Simulation summary

With LDA, we obtain for a neutral Se-on-S antisite in Pb8S3SeTe4 in R-3m (32-atom cell, from the pure elements) (remark: doubtful: it includes the strain energy of another functional's geometry) a formation energy of 0.01 eV.

With GGA-PBEsol, we obtain for a neutral S vacancy (site 2 of 6) in orthorhombic Mg3Pb5S8 in Amm2 (32-atom supercell, referenced to the pure elements) a formation energy of 2.72 eV.

With HSE, we obtain for a neutral In vacancy (next to 1 N) in In5NAs4 in I-4 (30-atom cell, from the pure elements) (remark: doubtful: it includes the strain energy of another functional's geometry) a formation energy of 3.90 eV.

With r²SCAN, we obtain for a neutral Hg vacancy (next to 1 Se and 3 Te) in monoclinic Cd2Hg4Se3Te3 in Cm (36-atom supercell, referenced to the pure elements) a formation energy of 1.83 eV.

With MACE-MPA-0 (machine-learned potential), we obtain for a neutral Cu interstitial in triclinic MgPb7Se8 in P-1 (32-atom supercell, referenced to the pure elements) a formation energy of 0.86 eV.

Calculations on a neutral S vacancy in La3SO3 in R-3 (28-atom cell, from the pure elements) with HSE yield a formation energy of 5.08 eV.

With PET-OMat-S (machine-learned potential), we obtain for a neutral H interstitial in cubic Ba2MgBiO6 in Fm-3m (30-atom supercell, referenced to the pure elements) a formation energy of -1.80 eV.

With SevenNet-l3i5 (machine-learned potential), we obtain for a neutral Ca antisite on the Mn site in orthorhombic Ca2MnWN4 in Pmn2_1 (32-atom supercell, referenced to the pure elements) a formation energy of -2.08 eV.

With r2SCAN+rVV10, we obtain for a neutral H interstitial in cubic Ti2RuRh in Fm-3m (32-atom supercell, referenced to the pure elements) a formation energy of 0.23 eV.

Calculations on a neutral O interstitial in LiLa2RuO6 in P21/c (40-atom cell, from the pure elements) with GGA-PBEsol (remark: not the ground state) yield a formation energy of 1.47 eV.

Calculations on a neutral B vacancy in orthorhombic YB in Cmcm (boron-rich, 36 atoms/cell) with GGA-PBEsol (remark: doubtful) yield a formation energy of 2.45 eV.

Calculations on a neutral Se vacancy in tetragonal Cs5AuO2Se in P4/mmm (36-atom supercell, referenced to the pure elements) with r²SCAN yield a formation energy of 4.18 eV.

With SOGGA11, we obtain for a neutral Si antisite on the Sn site in monoclinic Sn2GeSiO8 in P2/m (48-atom supercell, referenced to the pure elements) (remark: doubtful: it includes the strain energy of another functional's geometry) a formation energy of -2.38 eV.

With r2SCAN+rVV10, we obtain for a neutral Ba vacancy in monoclinic BaCuCrTe3 in P2_1/m (24-atom supercell, referenced to the pure elements) (remark: doubtful: it includes the strain energy of another functional's geometry) a formation energy of 4.52 eV.

Calculations on a neutral Pt vacancy (4-fold site) in tetragonal Y2Pt3PdGe4 in P-4m2 (30-atom supercell, referenced to the pure elements) with r²SCAN yield a formation energy of 1.90 eV.

With r²SCAN, we obtain for a neutral Pd vacancy (8-fold site) in tetragonal MgY2Pd3Al4 in P-4m2 (40-atom supercell, referenced to the pure elements) a formation energy of 2.68 eV.

With HSE, we obtain for a neutral Sc vacancy in trigonal Ba3Sc2TaO9 in P-3m1 (30-atom supercell, referenced to the pure elements) (remark: doubtful: it includes the strain energy of another functional's geometry) a formation energy of 17.04 eV.

With GGA-PBEsol, we obtain for a neutral Li interstitial in monoclinic Rb2PtAs2 in C2/c (30-atom supercell, referenced to the pure elements) a formation energy of 0.38 eV.

Calculations on a neutral In vacancy in rhombohedral Ag12In6Sn in R-3 (38-atom supercell, referenced to the pure elements) with SOGGA (remark: doubtful: it includes the strain energy of another functional's geometry) yield a formation energy of 0.78 eV.

With HSE, we obtain for a neutral Ta vacancy (9-fold site) in T2-Ta5B2Si in I4/mcm (32-atom cell, from the pure elements) (remark: doubtful: it includes the strain energy of another functional's geometry) a formation energy of 5.18 eV.

With HSE, we obtain for a neutral Mo vacancy (next to 2 Mo and 6 Ru) in rhombohedral W3Mo3Ru7 in R3m (52-atom supercell, referenced to the pure elements) (remark: doubtful: it includes the strain energy of another functional's geometry) a formation energy of 3.40 eV.

With HSE, we obtain for a neutral Ti-on-Ba antisite (site 1 of 2) in Ba3Ti2MnO9 in P-3m1 (45-atom cell, from the pure elements) (remark: doubtful: it includes the strain energy of another functional's geometry) a formation energy of 3.55 eV.

With PET-MAD-S 1.6 (machine-learned potential), we obtain for a neutral Sb-on-As antisite (site 1 of 2) in In4Al4As3Sb5 in Cm (32-atom cell, from the pure elements) a formation energy of 0.50 eV.

With LDA, we obtain for a neutral Si vacancy (site 5 of 8) in rhombohedral SnGe2Si4 in R3m (42-atom supercell, referenced to the pure elements) (remark: doubtful: it includes the strain energy of another functional's geometry) a formation energy of 1.78 eV.